Calculated properties

Calculations on tetragonal BaCaMnCoO₅ (space group No. 139) with N12 yield a net moment of 0.54 μB/atom.
With HSE06, we obtain for the (110) surface plane of tetragonal TiNbWAl (space group No. 99) (slab thickness = 6.9 Å) (remark: doubtful: it includes the strain energy of another functional's geometry) a surface energy of 2.54 J/m2.
Calculations on the (110) surface of LaYAgCu (space group P4mm) (10.0 Å film) with r2SCAN+SOC (remark: doubtful: it includes the strain energy of another functional's geometry) yield a surface energy of 0.93 J/m2.
Calculations on hexagonal Y₂SnN (space group No. 194) with PET-OMat-S (machine-learned potential) yield a volume of 20.9 Å³/atom.
Calculations on monoclinic CuAu₃Ag₂Zn₈ (space group No. 6) with PBEsol (remark: doubtful: the cells may differ in a second way, such as a distortion that only some of them made, so their differences needn't come from the stated change) yield an energy of mixing from Au2AgZn4 and Cu2AgZn4 in the R-3m structure of 8.599 meV/atom.
With r2SCAN+rVV10+SOC, we obtain for WAlO4 (space group Cmmm) a density of states within about 0.4 eV of the Fermi level of 0.172 states/eV per atom.
With rVV10, we obtain for a Sb dopant on a Te site (site 4 of 6) in monoclinic Ge₃Bi₂Te₆ (space group No. 8) (1 out of 18) a substitution energy of 0.41 eV.
Calculations on the (010) surface plane of orthorhombic Nb₂WRuO₈ (space group No. 65) (slab thickness = 3.4 Å) with r2SCAN yield a mean distance to the nearest neighbour of 1.926 Å, a distance between the film's outermost nuclei of 2.580 Å and a shortest distance between two atoms of 1.903 Å.
With HISS, we obtain for Se substituting for Te in HgGaSbTe (space group R3m) (25% Se) a calculated widest gap near the Fermi level of 0.597 eV and a calculated gap between filled and empty levels of 0.597 eV.
Calculations on the (100) surface plane of tetragonal Ti₂Ni₂CuAl₅ (space group No. 127) (slab thickness = 8.7 Å) with HSE12 (remark: doubtful) yield a work function of 4.49 eV.
With SevenNet-l3i5 (machine-learned potential), we obtain for the (100) surface plane of tetragonal La₄HfAs₅ (space group No. 79) (slab thickness = 18.8 Å) a surface energy of 0.78 J/m2.
Calculations on the (100) surface plane of perovskite YVO₃ (space group No. 62) (slab thickness = 8.4 Å) with PBEsol yield a net moment of 0.40 μB/atom.
With r2SCAN, we obtain for cubic Mn₈CN (space group No. 225) a density of states within about 0.4 eV of the Fermi level of 0.821 states/eV per atom, a spin polarisation near the Fermi level of -46.75 %, a largest spin moment on one atom of 3.970 μB and an energy of mixing from Mn4N and Mn4C in the Pm-3m structure of 2.509 meV/atom.
With HSE06, we obtain for the (010) surface plane of orthorhombic YPtAg (space group No. 63) (slab thickness = 4.8 Å) (remark: doubtful: it includes the strain energy of another functional's geometry) a surface energy of 1.52 J/m2.
With HSE06, we obtain for the (112̄0) surface plane of rhombohedral Ca₂LaAg₂Ge₂ (space group No. 166) (slab thickness = 4.6 Å) a density of states within about 0.2 eV of the Fermi level of 0.512 states/eV per atom.
Calculations on a neutral Ca-on-Ba antisite in Ba2Ca2As2O (space group I4/mmm) (35-atom cell) with DSH yield a calculated widest gap near the Fermi level of 1.498 eV and a calculated gap between filled and empty levels of 1.498 eV.
Calculations on trigonal Sr₂YS₃ (space group No. 164) with HISS yield a calculated band gap of 0.00 eV.
Calculations on orthorhombic Mg₂CdY₃Cu₃ (space group No. 38) with HSEsol yield a density of states within about 0.4 eV of the Fermi level of 0.633 states/eV per atom and an energy of mixing from MgYCu and CdYCu in the P-62m structure of -6.725 meV/atom.
Calculations on hexagonal Nb₄GaC₂P (space group No. 187) with PET-OMAD-S (machine-learned potential) yield a volume of 13.8 Å³/atom.
Calculations on a neutral missing O atom (site 1 of 8) in monoclinic Mg₃Ga₂GeO₈ (space group No. 8) (calculated in a cell of 28 atoms) with optPBE-vdW yield a calculated widest gap near the Fermi level of 1.801 eV and a calculated gap between filled and empty levels of 1.801 eV.
Calculations on a Ge dopant on a P site in monoclinic ordered ZnSiP₀.₅As₁.₅ (space group No. 5) (1 out of 4) with r2SCAN yield a substitution energy of 1.66 eV.
Calculations on cubic Ba₂IrZnO₆ (space group No. 225) with PBEsol (remark: not the ground state; doubtful: the moment doesn't fit the electron count, so bands are partly filled on this k-mesh) yield a density of states within about 0.4 eV of the Fermi level of 0.392 states/eV per atom, a spin polarisation near the Fermi level of 21.91 % and a largest spin moment on one atom of 1.095 μB.
Calculations on the (11-20) surface of NaLuSe2 (space group R-3m) (10.0 Å film) with TASK yield an ionization energy of 4.84 eV.
With HSE06, we obtain for an In dopant on an Al site in 2H-copper aluminum oxide (1 out of 18) a substitution energy of 5.05 eV.